We ran a mean-field microkinetic model on r²SCAN+rVV10//rev-vdW-DF2 (worse than guessing on published processes) on thermal atomic layer deposition of Mo on Mo(321) from MoO<sub>2</sub>I<sub>2</sub> and CH<sub>3</sub>OH, with MoO<sub>2</sub>I<sub>2</sub> dosed first (doses: 10 Pa for 2 s then 100 Pa for 10 s, with 5 s purges) (remark: this model missed its lab check; every site acts as a step edge in the model; saturation is unsure, as dense layers rebuild the surface; no growth of Mo, with solid MoO2 favoured; that may be false, as this functional puts deposition too far uphill; the precursor alone deposits more if its residues can form a compound) and found that its net Mo GPC at 300 °C is 0.00 atoms/nm². We ran a mean-field microkinetic model on rev-vdW-DF2 (worse than guessing on published processes) on thermal ALD of MoSi2 on Si-terminated tetragonal MoSi2(112) from MoF6, then SiH2I2 (doses: 10 Pa for 2 s then 100 Pa for 10 s, with 5 s purges) (remark: this model missed its lab check; saturation is unsure, as dense layers rebuild the surface; no growth of MoSi2; that may be false, as this functional puts deposition too far uphill; not yet steady) and found that its net Mo GPC at 100 °C is 0.00 atoms/nm² and its net Si GPC at 100 °C is -0.0071 atoms/nm². We ran a mean-field microkinetic model on RPBE//rev-vdW-DF2 (worse than guessing on published processes) on thermal ALD of Mo<sub>3</sub>Si on Si-terminated Mo<sub>3</sub>Si(110) using MoBr<sub>4</sub> and then SiH<sub>2</sub>I<sub>2</sub> (doses: 10 Pa for 2 s then 100 Pa for 10 s, with 5 s purges) (remark: this model missed its lab check; growth from the precursor alone may be false; some by-products' volatility is assumed; self-limited growth, off the film's composition) and found that its net Mo GPC at 100 °C is 2.5 atoms/nm² and its net Si GPC at 100 °C is 5.0 atoms/nm².